DFT results

Within r2SCAN+SOC + Boltzmann transport with a constant relaxation time, ThCr2Si2-type SrPd₂Sb₂ (r2SCAN-relaxed structure) (remark: the same calculation in r2SCAN missed its lab check on Hall coefficients for a constant mean free path) is found to have an ordinary weak-field Hall coefficient at 295 K (negative if electron-like) (field along a) of 1.68 ×10⁻¹⁰ m³/C, an ordinary weak-field Hall coefficient at 295 K (negative if electron-like) (field along c) of -0.932 ×10⁻¹⁰ m³/C and an ordinary weak-field Hall coefficient at 295 K (negative if electron-like) (averaged over directions) of 0.807 ×10⁻¹⁰ m³/C.
H interstitial migration in fluorite-type CoSi₂ (path: the lowest for long-range travel) was studied in PBEsol (remark: not checked against measurements), where its migration barrier at a hydrostatic volume change of -1.5% equals 0.328 eV, its migration barrier at a hydrostatic volume change of +1.5% equals 0.283 eV, its migration barrier at -2% biaxial strain in the (001) plane in the most favourable orientation equals 0.133 eV, its migration barrier at +2% biaxial strain in the (001) plane in the most favourable orientation equals 0.273 eV, its migration barrier at -1% strain under uniaxial stress along [100] in the most favourable orientation equals 0.303 eV and its migration barrier at +1% strain under uniaxial stress along [100] in the most favourable orientation equals 0.236 eV.
A Zn atom (bonded to 3 O at 1.84 to 1.98 Å) in a-InGaZnO₄ (low density, 4.75 g/cc) (quenched, defect-free, sample ID 5) was studied in LAK on r2SCAN geometries (remark: such values missed their lab check; a learned potential made the glass), where its quadrupole coupling C_Q of ⁶⁷Zn equals 49.5 MHz.
The F_O–Hᵢ pair in wurtzite BeO (P6₃mc, No. 186) (energetically preferred configuration in each charge state) was studied in r²SCAN (remark: the pair may not be bound; not checked against measurements), where its transition level above valence band (+2/0) equals 3.50 eV, its pressure coefficient of the transition level's height above the valence band (+2/0) equals 1 meV/GPa and its pressure coefficient of the transition level's depth below the conduction band (+2/0) equals 48 meV/GPa.
Within HSE06, the Na_Zn defect in ZnO (charge state -1) is found to have an on-site force constant of Na (softest direction) of 5.9 eV/Å², an on-site force constant of Na (intermediate direction) of 6.8 eV/Å² and an on-site force constant of Na (stiffest direction) of 6.8 eV/Å².
Within r2SCAN-D4//ωB97X-D3(BJ), the reaction LaBr₂(g) + e⁻ → LaBr⁺(g) + Br(g) + 2e⁻ (remark: not checked against measurements) is found to have a thermochemical threshold energy at 0 K of 10.31 eV.
a free-standing (110) slab of polar orthorhombic (Pca21) HfO₂ with 6 cation layers (polar axis ∥ c, adsorbate-free) was studied in one-shot HSE06 on r2SCAN+rVV10 orbitals and geometries (remark: not checked against measurements; the k-mesh can miss a band edge), where its electron affinity (from the bulk band edge, mean of both faces) equals 0.73 eV.
Within transition-state theory on optB88-vdW//r2SCAN+rVV10, the reaction [C5H4N]* + Ru(tmm)(CO)3 → [C5H4N]Ru(tmm)(CO)2* + CO (Ru(tmm)(CO)3 = tricarbonyl(trimethylenemethane)ruthenium) at a full inhibitor layer of pyridine (bound by pyridine → C5H4N* + ½ H2; 4.7 per nm²), less one molecule per cell, on bare copper(111) (1.48 nm² periodic slab, gas held at 10 Pa) (remark: not checked against measurements; from a constrained structure, not a true saddle; with estimated vibrations) is found to have a log10 of the rate constant of the reaction from the adsorbed state in s⁻¹ (250 °C) of -16.8.
Within scalar-relativistic PBE0, an isolated pair of neutral P and Ni atoms (lowest electronic state found, classical scattering by the repulsive part of the potential, by centre-of-mass energy) (remark: not checked against measurements) is found to have a momentum-transfer cross section (at 100 eV) of 2.81 Å², a momentum-transfer cross section (at 300 eV) of 1.74 Å², a momentum-transfer cross section (at 1000 eV) of 0.893 Å² and a momentum-transfer cross section (at 3000 eV) of 0.417 Å².
Within r2SCAN+rVV10, antipolar orthorhombic (Pbca) ZrO2 with Sr on 3.12% of the cation sites and compensating vacancies on 1.56% of the O sites (clamped to the polar phase's (001) plane at -2% biaxial strain, in its own lowest orientation, one quasi-random Zr31SrO63 cell) is found to have a volume per cation site of 33.94 Å³ and a mean in-plane stress (positive if tensile) of 0.0 GPa.
Within HSE06 at r2SCAN's lattice, the Oᵢ–Oᵢ pair in alpha-quartz SiO₂ (charge -2, C1 symmetry, local vibrational mode: the only one found about its light atoms, shared by the defect's O and O, in a phonon gap) (remark: its lab check passed, but had no case like this; further local modes may be missing) is found to have a harmonic wavenumber of 1014 cm-1.
Within a collision-limit estimate on CCSD(T)//PBE0-D3(BJ), the gas-phase reaction YCl3(thf) → YCl3 + THF (thf: tetrahydrofuran) (remark: not checked against measurements) is found to have a log10 of an upper bound on the high-pressure rate constant in s⁻¹ (200 °C) of 0.2, a log10 of an upper bound on the high-pressure rate constant in s⁻¹ (300 °C) of 3.3 and a log10 of an upper bound on the high-pressure rate constant in s⁻¹ (400 °C) of 5.4.